First-principles data

Task: estimate the a search for hops corrected in HSE06 (with a learned potential, which alone relaxed some or all structures) result for YNb3O9 (space group C2/c) (remark: here with no correction for the supercell's size).
Answer: Em (H_i, 3D, HSE06) 0.707 eV